DFT results

monoclinic HfO2 [P21/c], Ca on Hf's site next to W on Hf's site, charge +1, spin 1/2, about C1 symmetry, nucleus: Hf with 7 O at 2.04 to 2.23 Å, 2.22 Å from the atom with the most spin / hybrid DFT (HSE06) (remark: this charge is never the stable one; the isotropic part lacks core polarization) / isotropic hyperfine coupling constant of ¹⁷⁷Hf -15.0 MHz / dipolar ¹⁷⁷Hf hyperfine coupling constant T (A∥ = a_iso + 2T) -0.66 MHz